Computed values

At the MS1 level, Hf5MnFe4 in P4/mmm (remark: doubtful) shows a maximum local spin moment of 0.003 μB. According to r2SCAN, Mg2VNi9 in P4/mmm has a maximum local spin moment of 0.568 μB.